Calculated properties

diffusion Monte Carlo on cohesion (with LDA's fixed nodes) predicts that hexagonal antiperovskite Ba<sub>3</sub>SbN has a cohesive energy E<sub>coh</sub> from diffusion quantum Monte Carlo of 3.61 eV per atom.
diffusion Monte Carlo on cohesion (with LDA's fixed nodes) gives rock-salt SrTe (Fm-3m) a cohesive energy E<sub>coh</sub> from diffusion quantum Monte Carlo of 4.08 eV per atom. Experiment gives it a cohesive energy of 165 kcal/mol.
diffusion Monte Carlo on cohesion (with LDA's fixed nodes) gives PO<sub>2</sub>F (P2<sub>1</sub>2<sub>1</sub>2<sub>1</sub>) a cohesive energy E<sub>coh</sub> from diffusion quantum Monte Carlo of 4.83 eV per atom.
diffusion Monte Carlo on cohesion (with LDA's fixed nodes) gives KPF<sub>6</sub> (R-3) a cohesive energy E<sub>coh</sub> from diffusion quantum Monte Carlo of 4.26 eV per atom.